Simulation summary

nickel trifluoride (NiF3) [C2]
functional: r²SCAN+U
magnetic polarization J: 0.087 T

Ba3As2S8 [P-3m1]
functional: r²SCAN+rVV10 shifted to the HSE06 gap
refractive index at 589 nm (E ⊥ c): 2.40
real part of the refractive index for E ∥ c at 589 nm: 2.41